Br1 La1 O2 Pb1 [I4mm, no. 107] was studied in MACE-MPA-0 (machine-learned potential), where its formation energy equals -2.43 eV/atom.
Cu1 Rh1 Ta6 W4 [I4/mmm, no. 139] was studied in r²SCAN+D3(BJ)-ATM, where its formation energy equals -0.11 eV/atom.
Within r2SCAN meta-GGA, Al6 Mn3 Nb2 V1 [Imm2, no. 44] is found to have a formation energy of -0.19 eV/atom.
Within DFT-LDA, C2 P2 Ti3 V1 [P3m1, no. 156] (remark: doubtful: it includes the strain energy of another functional's geometry) is found to have a formation energy of -1.05 eV/atom.
Hf1 S8 V2 W1 [Pmm2, no. 25] was studied in DFT-LDA (remark: doubtful: it includes the strain energy of another functional's geometry), where its formation energy equals -1.08 eV/atom.
N1 O3 Sr2 Ta1 [Cmcm, no. 63] was studied in WC (remark: doubtful: it includes the strain energy of another functional's geometry), where its formation energy equals -2.79 eV/atom.
Within WC, Sb1 Sc1 Se3 [P21/m, no. 11] is found to have a formation energy of -0.96 eV/atom.
Within HSE06 hybrid DFT, SnZrPb2O7 [C2] is found to have a formation energy of -1.48 eV/atom.
Within GGA-PBEsol, Br2 Cl2 Cs2 F2 Se1 [Fmmm, no. 69] is found to have a formation energy of -1.54 eV/atom.
Within TM, Ba3 O7 Sr4 [Immm, no. 71] (remark: doubtful: it includes the strain energy of another functional's geometry) is found to have a formation energy of -2.72 eV/atom.
Within GGA-PBEsol, Ba2 Cu1 Ge6 Ni1 [Amm2, no. 38] is found to have a formation energy of -0.48 eV/atom.
Within optB88-vdW, Ir1 Pd1 Si2 [Pmn21, no. 31] is found to have a formation energy of -0.56 eV/atom.
Within rVV10, Pt3Te4Se2 [R3] is found to have a formation energy of -0.34 eV/atom.
Within WC, S2 Se1 Zr3 [R32, no. 155] is found to have a formation energy of -1.72 eV/atom.
Bi1 Br2 Cd1 Cl4 In1 [C2, no. 5] was studied in HSE06 hybrid DFT, where its formation energy equals -1.03 eV/atom.
Ca1 Pd1 Sn1 [P4/nmm, no. 129] was studied in GGA-PBEsol, where its formation energy equals -0.75 eV/atom.
Lu3As2S [P-3m1] was studied in r2SCAN meta-GGA, where its formation energy equals -1.87 eV/atom.
Within r2SCAN meta-GGA, Hf1 N2 Zn1 [R-3m, no. 166] is found to have a formation energy of -1.14 eV/atom.
GaAlP2 [P21/m] was studied in r²SCAN-L, where its formation energy equals -0.40 eV/atom.
Within WC, Sn2PbSiO8 [Cmmm] (remark: doubtful: it includes the strain energy of another functional's geometry) is found to have a formation energy of -1.60 eV/atom.
Al5 N4 P1 [Imm2, no. 44] was studied in PET-OMat-S (machine-learned potential), where its formation energy equals -1.13 eV/atom.
Within r²SCAN+SOC, Ta2GaC [R3m] is found to have a formation energy of -0.61 eV/atom.
Within SCAN+rVV10, Al1 Ti1 W1 [P63/mmc, no. 194] is found to have a formation energy of -0.23 eV/atom.
BaCa2Ag [P4/mmm] was studied in r²SCAN-L, where its formation energy equals -0.11 eV/atom.
Ga3 In1 Sb4 [Pmm2, no. 25] was studied in r2SCAN meta-GGA, where its formation energy equals -0.23 eV/atom.
Within HSE06 hybrid DFT, Bi4S5Te [C2/m] is found to have a formation energy of -0.24 eV/atom.
Within GGA-PBEsol, Ag3 Ge1 S4 [I-42m, no. 121] is found to have a formation energy of -0.18 eV/atom.
Within vdW-DF3-opt2, I8 Li1 Rb3 [Cm, no. 8] is found to have a formation energy of -1.25 eV/atom.
Within r2SCAN meta-GGA, AgCrO2 [Cmcm] is found to have a formation energy of -1.67 eV/atom.
Within optB88-vdW, Ge4 Si1 [R3m, no. 160] is found to have a formation energy of 0.02 eV/atom.
Within GGA-PBEsol, Ag2 Hf1 P2 [P-3m1, no. 164] is found to have a formation energy of -0.41 eV/atom.
Cl6 Ge1 Hg1 [R-3, no. 148] was studied in r2SCAN meta-GGA, where its formation energy equals -0.79 eV/atom.